| crystal | space group | theory | result |
|---|---|---|---|
| C₁₇H₂₀N₂O | P1 | r²SCAN+rVV10 | conduction-band density-of-states effective mass 8.9 mₑ; effective conduction band density of states (300 K) 6.6e+20 cm⁻³; energy offset of the second conduction band from the first 0.03 eV; hole mass 16 mₑ; hole DOS mass m_dh 10 mₑ; effective density of states at the valence band edge at 300 K 8.3e+20 cm⁻³ |
| CsRbNiH₆ | P3m1 | r²SCAN+rVV10 | conduction-band density-of-states effective mass 1.8 mₑ; effective conduction band density of states (300 K) 6.1e+19 cm⁻³; energy offset of the second conduction band from the first 1.42 eV; hole mass 5.6 mₑ; hole DOS mass m_dh 6.1 mₑ; effective density of states at the valence band edge at 300 K 3.8e+20 cm⁻³ |
| CaBiMnO₅ | P2₁/c | r²SCAN+U | conduction-band density-of-states effective mass 2.0 mₑ; effective conduction band density of states (300 K) 7e+19 cm⁻³; spacing of the two lowest conduction bands in the spin channel of the CBM 0.00 eV; energy of the opposite-spin conduction band minimum above the CBM 0.82 eV; hole mass 3.8 mₑ; hole DOS mass m_dh 3.4 mₑ |
| Sn₃Bi₄ | P4̄3m | r²SCAN+rVV10 | conduction-band density-of-states effective mass 0.063 mₑ; effective conduction band density of states (300 K) 4e+17 cm⁻³; energy offset of the second conduction band from the first 0.06 eV; hole mass 0.37 mₑ; hole DOS mass m_dh 2.1 mₑ; effective density of states at the valence band edge at 300 K 7.4e+19 cm⁻³ |